Calculated properties

An O atom (bonded to 1 In and 2 Ga; 3.85 Å from the defect) at interstitial H (charge -1; as H on metal; nearest metals Zn at 1.6 Å, In at 2.1 Å, Zn at 2.8 Å, In at 3.0 Å and Ga at 3.3 Å) in amorphous InGaZnO4 was studied in HSE06 on r²SCAN geometries (remark: such values missed their lab check; a learned potential made the glass; usually not the lowest form at this charge), where its ¹⁷O quadrupole coupling constant (C_Q) equals 5.22 MHz.

the gas-phase reaction Zr(NMe2)4 + H2S → Zr(NMe2)3(SH) + HNMe2 was studied in ωB97M(2)//PBE0-D3(BJ) (remark: not checked against measurements; the reactants first form a complex; the barrier from the reactants' complex may be much higher), where its enthalpy of activation at 298 K (one step, relative to separated reactants) equals -3.0 kJ mol⁻¹.